Within DD-PBE0 on HSE06 geometries, Ga on Al's site next to Y on Al's site in wurtzite AlN in P63mc (charge +1, spin 1/2, about C1 symmetry, nucleus: N with 4 Al at 1.85 to 1.91 Å, 2.79 Å from the atom with the most spin) is found to have an isotropic ¹⁴N hfcc of 2.80 MHz, a nitrogen-14 anisotropic hyperfine parameter (A∥ − a)/2 of 3.78 MHz, a ¹⁴N nuclear quadrupole coupling constant of 0.23 MHz and a Voronoi atomic spin population ρ of 0.066 electrons.
O on N's site next to a vacancy of N in wurtzite GaN in P63mc (charge +1, spin 1/2, about Cs symmetry, nucleus: N with 4 Ga at 1.94 Å, 4.83 Å from the atom with the most spin, mean of 2 alike) was studied in DD-PBE0 on HSE06 geometries, where its isotropic ¹⁴N hfcc equals 16.2 MHz, its nitrogen-14 anisotropic hyperfine parameter (A∥ − a)/2 equals 1.89 MHz, its ¹⁴N nuclear quadrupole coupling constant equals 0.37 MHz and its Voronoi atomic spin population ρ equals 0.041 electrons.
Si_{N}–Ti_{Si} in β-Si3N4 in #176 (charge +3, spin 1, on the N site with 3 Si at a mean 1.74 Å, about Cs symmetry, nucleus: N with 3 Si at 1.74 to 1.78 Å and 1 Ti at 2.59 Å, 2.59 Å from the atom with the most spin, mean of 2 alike) was studied in PBEsol on HSE06 geometries, where its isotropic ¹⁴N hfcc equals 2.64 MHz, its nitrogen-14 anisotropic hyperfine parameter (A∥ − a)/2 equals 0.39 MHz, its ¹⁴N nuclear quadrupole coupling constant equals -1.52 MHz and its Voronoi atomic spin population ρ equals 0.020 electrons.
Within DD-PBE0 on HSE06 geometries, interstitial H next to interstitial H in BN in F-43m (charge +1, spin 1/2, about C3v symmetry, nucleus: N with 4 B at 1.51 to 1.57 Å, 3.07 Å from the atom with the most spin, mean of 3 alike) (remark: this charge is never the stable one) is found to have an isotropic ¹⁴N hfcc of 6.72 MHz, a nitrogen-14 anisotropic hyperfine parameter (A∥ − a)/2 of 0.84 MHz and a Voronoi atomic spin population ρ of 0.013 electrons.
Within PBEsol on HSE06 geometries, P on Si's site next to P on Si's site in Si2N2O in Cmc21 (charge +1, spin 1/2, about C1 symmetry, nucleus: N with 1 P at 1.67 Å and 2 Si at 1.75 Å, 1.67 Å from the atom with the most spin) (remark: this charge is never the stable one) is found to have an isotropic ¹⁴N hfcc of 29.8 MHz, a nitrogen-14 anisotropic hyperfine parameter (A∥ − a)/2 of 3.30 MHz, a ¹⁴N nuclear quadrupole coupling constant of -2.71 MHz and a Voronoi atomic spin population ρ of 0.069 electrons.
Within DD-PBE0 on HSE06 geometries, Hf_{Al}–N_{O} in alpha-Al2O3 (charge +1, spin 1/2, about C1 symmetry, nucleus: N with 3 Al at 1.91 to 2.06 Å and 1 Hf at 2.16 Å, part of the defect and with the most spin) is found to have an isotropic ¹⁴N hfcc of 23.4 MHz, a nitrogen-14 anisotropic hyperfine parameter (A∥ − a)/2 of 38.3 MHz, a ¹⁴N nuclear quadrupole coupling constant of 6.09 MHz and a Voronoi atomic spin population ρ of 0.831 electrons.
Cl_{O}–N_{O} in baddeleyite (ZrO2) (charge -1, spin 1/2, on the O site with 4 Zr at a mean 2.21 Å and the O site with 3 Zr at a mean 2.09 Å, about C1 symmetry, nucleus: N with 4 Zr at 2.13 to 2.24 Å, part of the defect, 4.81 Å from the atom with the most spin) was studied in PBEsol on HSE06 geometries, where its isotropic ¹⁴N hfcc equals -0.09 MHz, its nitrogen-14 anisotropic hyperfine parameter (A∥ − a)/2 equals -0.02 MHz, its ¹⁴N nuclear quadrupole coupling constant equals -0.72 MHz and its Voronoi atomic spin population ρ equals 0.000 electrons.
Cl_{O}–N_{O} in β-Ga2O3 in #12 (charge +1, spin 1/2, on the O site with 3 Ga at a mean 1.91 Å and the O site with 3 Ga at a mean 1.87 Å, about C1 symmetry, nucleus: N with 3 Ga at 1.89 to 1.93 Å, part of the defect and with the most spin) was studied in PBEsol on HSE06 geometries, where its isotropic ¹⁴N hfcc equals 25.5 MHz, its nitrogen-14 anisotropic hyperfine parameter (A∥ − a)/2 equals 37.3 MHz, its ¹⁴N nuclear quadrupole coupling constant equals 3.41 MHz and its Voronoi atomic spin population ρ equals 0.798 electrons.